Task: estimate the HSE06 result for S3SeTe2Zn6 in C2 (remark: doubtful: it includes the strain energy of another functional's geometry).
Answer: mixing enthalpy with respect to P-4m2 Zn2STe and P-4m2 Zn2SSe 3.799 meV/atom